Q: What does AK13 give for Sn2HgZn2Te5 (space group R3m, no. 160)?
A: The hole effective mass (harmonic mean over directions) is 0.625 m_0.

Q: What does HSE06+D3(BJ) give for H5AsCl2 (space group Imm2, no. 44) (remark: doubtful)?
A: The hole effective mass (harmonic mean over directions) is 3.349 m_0.

Task: estimate the TASK result for Ba2CdSeO6 (space group Fm-3m) (remark: doubtful).
Answer: hole effective mass (harmonic mean over directions) 1.592 m_0

Q: What does DFT-r2SCAN give for ordered Ti0.5Zr0.5O2 (space group C2/m, no. 12) ([001] axis strained uniaxially by +1.5%)?
A: The hole effective mass (harmonic mean over directions) is 2.485 m_0, the median of the optical transition energies is 7.344 eV, the strain energy per atom is 1.514 meV atom⁻¹ and the uniaxial tensile stress (negative in compression) is 2.593 GPa.

Task: estimate the MGGAC result for Ba3PbO4 (space group Cmmm, no. 65).
Answer: hole effective mass (harmonic mean over directions) 0.767 m_0

Q: What does DFT-r2SCAN give for SrTiV2O8 (space group P-3m1) (+3.6% biaxial strain in the (11-20) plane, other dimensions held) (remark: doubtful)?
A: The hole effective mass (harmonic mean over directions) is 2.194 m_0.

Task: estimate the DFT-r2SCAN result for SrTaNO2 (space group Ima2).
Answer: hole effective mass (harmonic mean over directions) 0.509 m_0

Q: What does DFT (LDA) give for CsRbSn2O3 (space group R-3m, no. 166) (+1.2% [1-100]/[0001] shear strain)?
A: The hole effective mass (harmonic mean over directions) is 0.165 m_0, the strain energy per atom is 0.180 meV atom⁻¹ and the τ_shear is 0.210 GPa.

Task: estimate the GFN1-xTB (tight binding) result for W4S2Se5Te (space group P3m1, no. 156) (remark: doubtful).
Answer: hole effective mass (harmonic mean over directions) 0.780 m_0

Task: estimate the WC result for ScSnCl5 (space group Immm, no. 71).
Answer: hole effective mass (harmonic mean over directions) 0.698 m_0

Q: What does DFT-PBEsol give for potassium lanthanum sulfide (space group R-3m, no. 166)?
A: The hole effective mass (harmonic mean over directions) is 0.765 m_0, the VRH shear modulus G is 23.81 GPa, the VRH Young's modulus is 59.68 GPa, the C11 is 84.45 GPa and the C12 is 26.05 GPa.

Q: What does DFT-PBEsol give for ordered Ta1.5Nb0.5O5 (space group Cm, no. 8) (+1.6% (001) biaxial strain) (remark: doubtful)?
A: The hole effective mass (harmonic mean over directions) is 2.242 m_0.